DFT results

Task: estimate the DFT-PBEsol result for RhSn2 (I4/mcm, No. 140) (+2% biaxial strain in the (001) plane, other dimensions held).
Answer: electronic DOS in a window of about ±0.2 eV centered on the Fermi energy 0.397 states/eV per atom and half-trace of the in-plane stress tensor (compression negative) 5.312 GPa

Q: What does DFT-PBEsol give for AgCu2Al (P4/mmm, No. 123)?
A: The electronic DOS in a window of about ±0.2 eV centered on the Fermi energy is 0.287 states/eV per atom, the average v_F is 10.89 10⁵ m/s, the G_H is 42.36 GPa, the Young's modulus (Voigt–Reuss–Hill average) is 115.3 GPa, the C11 is 176.3 GPa and the C12 is 102.7 GPa.

Q: What does HISS give for Au4Ni (I4/mmm, No. 139) (on the lattice of Pd4Ni)?
A: The electronic DOS in a window of about ±0.2 eV centered on the Fermi energy is 0.263 states/eV per atom.

Task: estimate the DFT (LDA) result for Ru2BiO6 (P-31m, No. 162) (+1% biaxial strain in the (0001) plane) (remark: doubtful: the average over energy may be far from the value at the Fermi level itself, and can even change the other way).
Answer: electronic DOS in a window of about ±0.2 eV centered on the Fermi energy 0.782 states/eV per atom

Task: estimate the WC result for Zr2VSb (P4/mmm, No. 123) (on the lattice of Zr2NbSb).
Answer: electronic DOS in a window of about ±0.2 eV centered on the Fermi energy 0.862 states/eV per atom and average v_F 2.876 10⁵ m/s

Task: estimate the LDA+SOC result for CaYAg2Ga4 (Amm2, No. 38).
Answer: electronic DOS in a window of about ±0.2 eV centered on the Fermi energy 0.341 states/eV per atom

Task: estimate the DFT (LDA) result for Ag (Im-3m) (+3.6% uniaxial strain along [001], other dimensions held).
Answer: electronic DOS in a window of about ±0.2 eV centered on the Fermi energy 0.289 states/eV per atom, average v_F 13.63 10⁵ m/s, total energy per atom referenced to zero strain 5.293 meV per atom and uniaxial normal stress (compression negative) 3.394 GPa

Q: What does DFT-PBEsol give for La4NbAs2Te (P2/m, No. 10) (on the lattice of La4SbAs2Te)?
A: The electronic DOS in a window of about ±0.2 eV centered on the Fermi energy is 1.253 states/eV per atom, the G_H is 23.41 GPa, the Young's modulus (Voigt–Reuss–Hill average) is 60.92 GPa, the VRH Poisson's ratio is 0.301, the speed of sound (longitudinal, polycrystalline) is 3.626 km/s and the isotropic aggregate V_S is 1.934 km/s.

Q: What does r2SCAN+SOC give for UIrGa5 (P4/mmm, No. 123) (+1.5% uniaxial strain along [100])?
A: The electronic DOS in a window of about ±0.2 eV centered on the Fermi energy is 0.539 states/eV per atom.

Task: estimate the DFT-PBEsol result for Hf2Co3NiSi4 (P-4m2, No. 115).
Answer: electronic DOS in a window of about ±0.2 eV centered on the Fermi energy 0.652 states/eV per atom, spin polarization near E_F 5.46 %, maximum site-projected spin moment 0.350 μ_B, magnetocrystalline anisotropy energy (MAE, easy axis positive) 0.000 meV per atom, magneto-crystalline anisotropy energy (MAE) per volume (positive values favour an easy axis) -0.004 MJ/m³ and atomic orbital magnetic moment (most magnetic element) 0.011 μ_B

Task: estimate the DFT-HSE06 result for Ta7Co (Pm-3).
Answer: electronic DOS in a window of about ±0.2 eV centered on the Fermi energy 0.563 states/eV per atom

Task: estimate the r2SCAN+rVV10 result for SbAl4PAs4 (Imm2, No. 44) (at 8 GPa).
Answer: electronic DOS in a window of about ±0.2 eV centered on the Fermi energy 0.287 states/eV per atom